The (001) surface of W5OsSi2 (space group P4mm) (slab: large) was studied in r2SCAN, where its energy of adsorption of H2O (r²SCAN meta-GGA) equals -0.80 eV.
A (210)-oriented surface of WCoB (tungsten cobalt boride) (space group Pnma, No. 62) (slab: large) was studied in r2SCAN, where its energy of adsorption of H2O (r²SCAN meta-GGA) equals -1.06 eV, its energy of adsorption of NH3 (r²SCAN meta-GGA) equals -1.50 eV and its adsorption energy of H2O relative to that of NH3 at the r²SCAN level equals 0.44 eV.
Within r2SCAN, a (012)-oriented surface of Co3IrB4 (cobalt iridium boride) (space group Pm, No. 6) (slab: large) is found to have an energy of adsorption of H2O (r²SCAN meta-GGA) of -0.60 eV, an energy of adsorption of NH3 (r²SCAN meta-GGA) of -1.13 eV and an adsorption energy of H2O relative to that of NH3 at the r²SCAN level of 0.53 eV.
Within r2SCAN, a (111)-oriented surface of L12 NiPt3 (space group Pm-3m, No. 221) is found to have an energy of adsorption of H2O (r²SCAN meta-GGA) of -0.69 eV, an energy of adsorption of NH3 (r²SCAN meta-GGA) of -1.13 eV and an adsorption energy of H2O relative to that of NH3 at the r²SCAN level of 0.44 eV.
A (001)-oriented surface of Ni16Pt16Ge6Si24BAs (space group P1, No. 1) (slab: large) was studied in r2SCAN, where its energy of adsorption of H2O (r²SCAN meta-GGA) equals -0.36 eV, its energy of adsorption of NH3 (r²SCAN meta-GGA) equals -1.03 eV and its adsorption energy of H2O relative to that of NH3 at the r²SCAN level equals 0.67 eV.
Within r2SCAN, a (112)-oriented surface of Mo-Ir-Pt compound MoIrPt2 (space group I4/mmm, No. 139) is found to have an energy of adsorption of H2O (r²SCAN meta-GGA) of -0.90 eV, an energy of adsorption of NH3 (r²SCAN meta-GGA) of -1.30 eV and an adsorption energy of H2O relative to that of NH3 at the r²SCAN level of 0.40 eV.
Within r2SCAN, the (011) surface of Pt2CuSi (space group Pnma) (slab: large) is found to have an energy of adsorption of H2O (r²SCAN meta-GGA) of -0.45 eV, an energy of adsorption of NH3 (r²SCAN meta-GGA) of -0.86 eV and an adsorption energy of H2O relative to that of NH3 at the r²SCAN level of 0.41 eV.
The (101) surface of ReNi2 (space group Immm) (slab: large) was studied in r2SCAN, where its energy of adsorption of H2O (r²SCAN meta-GGA) equals -0.82 eV, its energy of adsorption of NH3 (r²SCAN meta-GGA) equals -1.33 eV and its adsorption energy of H2O relative to that of NH3 at the r²SCAN level equals 0.51 eV.
Within r2SCAN, a (001)-oriented surface of Co6Pt18BP3 (space group P4/mmm, No. 123) (slab: large) is found to have an energy of adsorption of H2O (r²SCAN meta-GGA) of -0.60 eV, an energy of adsorption of NH3 (r²SCAN meta-GGA) of -1.27 eV and an adsorption energy of H2O relative to that of NH3 at the r²SCAN level of 0.68 eV.
A (10-11)-oriented surface of Ni-Ir-Ga compound Ni2Ir3Ga3 (space group R-3m, No. 166) (slab: large) was studied in r2SCAN, where its energy of adsorption of H2O (r²SCAN meta-GGA) equals -0.50 eV, its energy of adsorption of NH3 (r²SCAN meta-GGA) equals -0.95 eV and its adsorption energy of H2O relative to that of NH3 at the r²SCAN level equals 0.45 eV.
Within r2SCAN, a (110)-oriented surface of Rh-Zn-Al compound Rh2ZnAl (space group Fm-3m, No. 225) is found to have an energy of adsorption of H2O (r²SCAN meta-GGA) of -0.40 eV.
the Os-Ir compound OsIr3 (space group P63/mmc, No. 194) (slab: large) was studied in r2SCAN, where its energy of adsorption of H2O (r²SCAN meta-GGA) equals -0.60 eV.
Within r2SCAN, a (0001)-oriented surface of Ni-Pt compound NiPt (space group P-3m1, No. 164) (slab: large) is found to have an energy of adsorption of H2O (r²SCAN meta-GGA) of -0.29 eV.
Within r2SCAN, a (301)-oriented surface of Cu17SiP9 (space group I-4m2, No. 119) (slab: large) is found to have an energy of adsorption of H2O (r²SCAN meta-GGA) of -0.51 eV, an energy of adsorption of NH3 (r²SCAN meta-GGA) of -0.94 eV and an adsorption energy of H2O relative to that of NH3 at the r²SCAN level of 0.44 eV.
A (0001)-oriented surface of WRuB4 (tungsten ruthenium boride) (space group P-6m2, No. 187) (slab: large) was studied in r2SCAN, where its energy of adsorption of H2O (r²SCAN meta-GGA) equals -1.66 eV, its energy of adsorption of NH3 (r²SCAN meta-GGA) equals -2.52 eV and its adsorption energy of H2O relative to that of NH3 at the r²SCAN level equals 0.87 eV.
A (102)-oriented surface of Cu6PtO8 (copper platinum oxide) (space group P2/m, No. 10) (slab: large) was studied in r2SCAN, where its energy of adsorption of H2O (r²SCAN meta-GGA) equals -1.44 eV, its energy of adsorption of NH3 (r²SCAN meta-GGA) equals -2.15 eV and its adsorption energy of H2O relative to that of NH3 at the r²SCAN level equals 0.71 eV.
A (001)-oriented surface of Ti-Ru-Rh-Ga compound Ti2Ru2Rh2Ga3 (space group I4/mmm, No. 139) (slab: large) was studied in r2SCAN, where its energy of adsorption of H2O (r²SCAN meta-GGA) equals -0.40 eV, its energy of adsorption of NH3 (r²SCAN meta-GGA) equals -0.70 eV and its adsorption energy of H2O relative to that of NH3 at the r²SCAN level equals 0.30 eV.
Within r2SCAN, a (100)-oriented surface of diiron trioxide (space group C2/m, No. 12) is found to have an energy of adsorption of H2O (r²SCAN meta-GGA) of -0.57 eV.
Within r2SCAN, a (010)-oriented surface of CsNb3O8 (cesium niobium oxide) (space group Cmcm, No. 63) is found to have an energy of adsorption of H2O (r²SCAN meta-GGA) of -0.62 eV.
Within r2SCAN, a (001)-oriented surface of γ-tungstia is found to have an energy of adsorption of H2O (r²SCAN meta-GGA) of -0.99 eV, an energy of adsorption of NH3 (r²SCAN meta-GGA) of -1.29 eV and an adsorption energy of H2O relative to that of NH3 at the r²SCAN level of 0.30 eV.
Within r2SCAN, a (001)-oriented surface of Mg-Ni-Pt-Au compound MgNiPt5Au3 (space group Pmm2, No. 25) (slab: large) is found to have an energy of adsorption of H2O (r²SCAN meta-GGA) of -0.30 eV.
Within r2SCAN, a (010)-oriented surface of TmRh2Si (thulium rhodium silicide) (space group Cmcm, No. 63) (slab: large) is found to have an energy of adsorption of H2O (r²SCAN meta-GGA) of -0.71 eV, an energy of adsorption of NH3 (r²SCAN meta-GGA) of -0.87 eV and an adsorption energy of H2O relative to that of NH3 at the r²SCAN level of 0.16 eV.
Within r2SCAN, a (201)-oriented surface of Ni-Ir-Pd compound Ni4IrPd3 (space group P4/mmm, No. 123) (slab: large) is found to have an energy of adsorption of H2O (r²SCAN meta-GGA) of -0.53 eV, an energy of adsorption of NH3 (r²SCAN meta-GGA) of -0.95 eV and an adsorption energy of H2O relative to that of NH3 at the r²SCAN level of 0.42 eV.
Within r2SCAN, a (010)-oriented surface of Mg-Ni-Ir-Zn compound MgNiIr4Zn2 (space group Pmm2, No. 25) (slab: large) is found to have an energy of adsorption of H2O (r²SCAN meta-GGA) of -0.31 eV, an energy of adsorption of NH3 (r²SCAN meta-GGA) of -0.84 eV and an adsorption energy of H2O relative to that of NH3 at the r²SCAN level of 0.53 eV.